Calculated properties

- CF4 adsorbed on hydroxylated anatase TiO2(001), with 4.7 terminal OH per nm², coverage 0.78 per nm², intact: r2SCAN+rVV10 (remark: the real surface's reconstruction is left out) closest-contact distance between adsorbate F and surface Ti atoms not bonded to each other 3.31 Å, largest adsorption-induced change in C-F bond length 0.008 Å